DFT results

Task: estimate the rev-vdW-DF2 result for the band of the Si-N stretch of NH2 bonded to Hf and Si (3 modes per cell) at the reacting site before the step N-H* + N-Hf(NH2)3* → (N)2Hf(NH2)2* + NH3 (earlier: HfCl4 binds at N-H and loses Cl as HCl, then NH3 replaces the grafted group's Cl with NH2, releasing HCl (three times)) on β-Si3N4(0001) with surface densities of 6.0 nm⁻² for NH2 and 6.0 nm⁻² for NH (cell covering 1.5 square nanometres) (remark: such values missed their lab check in r2SCAN+rVV10).
Answer: harmonic wavenumber (intensity-weighted mean) 772 cm-1

Task: estimate the r²SCAN+rVV10 result for the band of the umbrella of CH3 bonded to C (mixed with the wag of CH2 bonded to C and O; 2 modes per cell) at the reacting site after the step O-H* + SiMe3(OEt) → O-SiMe2(OEt)* + CH4 on α-cristobalite SiO2(101) with 4.9 single silanols per nm² (1.6 nm² cell) (remark: such values missed their lab check in r2SCAN+rVV10; the product may have lower forms).
Answer: harmonic wavenumber (intensity-weighted mean) 1405 cm-1 and harmonic wavenumber with D in place of H 1178 cm-1

Q: What does rev-vdW-DF2 give for the band of the rock of CH3 bonded to Si (the lower in wavenumber of 2 such; 3 modes per cell) at the reacting site after the step SiMe3* → SiMe2* + Me* (earlier: SiMe3(NMe2) dissociates at its bond to NMe2) on Al(111) (clean) (cell covering 1.1 square nanometres) (remark: such values missed their lab check in r2SCAN+rVV10; the product may have lower forms)?
A: The harmonic wavenumber (intensity-weighted mean) is 740 cm-1.

Q: What does HSE06 give for a N_Ge-Sn_Ge pair in diamond-cubic germanium (at the measured lattice, charge +1, C3v symmetry, local vibrational mode: the 2nd highest of 2, 2-fold degenerate)?
A: The harmonic wavenumber (64-site cell, one k-point) is 425 cm-1.